Simulation summary

Ca$_2$Cr$_3$O$_8$ in C2/m, neutral missing oxygen atom (site 2 of 3), 26-atom simulation cell by hybrid DFT (HSE06) -> density of states within about 0.4 eV of the Fermi level 0.064 states/eV per atom, spin polarisation near the Fermi level 100 %, net spin moment of the cell 14 μB, largest spin moment on one atom 2.210 μB
rutile VO2 in P42/mnm by DFT (r2SCAN) -> density of states within about 0.4 eV of the Fermi level 0.445 states/eV per atom, spin polarisation near the Fermi level 99.24 %, largest spin moment on one atom 1.085 μB